Cu Σ5(310) GB with S substituting for Cu at the expanded site; LDA (CP2K, on a learned potential's structure); GB resistance-area product (RA): 0.8124 fΩ m²
Cu Σ11(113) with C_i at GB site 1, C_Cu at the loose site and a vacancy V_Cu at the tight site (cell ×4); r2SCAN (CP2K, on a learned potential's structure); GB resistance-area product (RA): 0.551 fΩ m²